Simulation summary

rhombohedral LaNi<sub>4</sub>ZnGa<sub>2</sub> (space group No. 166)
functional: r²SCAN
reflectivity for light of wavelength 450 nm: 51 %
reflectivity for light of wavelength 550 nm: 60 %
reflectivity for light of wavelength 633 nm: 63 %
reflectivity for light of wavelength 650 nm: 63 %